When a neutral vanadium vacancy defect (Va_V) (site 2 of 3) in V3Cr3Mn2 (Pmmm) (32 atoms per supercell) is calculated with SCAN+rVV10, the electronic DOS in a window of about ±0.4 eV centered on the Fermi energy is 0.744 states/eV per atom.